Within PBEsol, Ti2FeS2Se2 [C2/m] is found to have an E_form of -1.12 eV per atom.